PBE0-D3(BJ)//ωB97X-D3(BJ) run on gas-phase EI fragmentation pathway SnF(OH)3 + e⁻ → [SnF(OH)2]⁺ + OH + 2e⁻ (remark: not checked against measurements) finished: minimum energy thermochemically required for the reaction at 0 K = 12.24 eV
PBE0-D3(BJ)//ωB97X-D3(BJ) run on gas-phase dissociative electron attachment e⁻ + InCl(OiPr) → In(OiPr)⁻ + Cl (remark: not checked against measurements) finished: minimum energy thermochemically required for the reaction at 0 K = 1.86 eV